DFT results

formula & space group & case & method & remark & result \\
\hline
Si & Fd3̄m, no. 227 & (111) cleavage through a layer of substitutional Sb on Si sites, Sb areal density 1.95 nm⁻², i.e. 1 per 4 in-plane primitive cells, uncharged cell, interlayer spacing 2.36 Å at the cut & r2SCAN & not checked against measurements & rigid ΔW_sep per Sb atom (doped minus pure crystal) -1.63 eV; theoretical cohesive strength for rigid-block separation 19.0 GPa; relative shift of the maximum traction from the pure-crystal value -14.5 % \\
Al & Fm-3m & cleavage through a sheet of Sb on Al sites in the (111) plane, 3.63 Sb per nm² or 1 per 4 primitive cells of the plane, neutral cell, cut between atomic planes 2.30 Å apart & r2SCAN & not checked against measurements & rigid ΔW_sep per Sb atom (doped minus pure crystal) -0.90 eV; theoretical cohesive strength for rigid-block separation 9.28 GPa; relative shift of the maximum traction from the pure-crystal value -31.8 % \\
Cu & Fm-3m & cleavage through a sheet of Sb on Cu sites in the (111) plane, 4.52 Sb per nm² or 1 per 4 primitive cells of the plane, neutral cell, cut between atomic planes 2.06 Å apart & RPBE on rescaled r2SCAN geometries & not checked against measurements & rigid ΔW_sep per Sb atom (doped minus pure crystal) -1.22 eV; critical stress σc for rigid cleavage, estimated at the r²SCAN peak-stress opening 12.0 GPa; relative change in peak traction compared with the pure crystal, estimated at the r2SCAN peak opening -30.7 % \\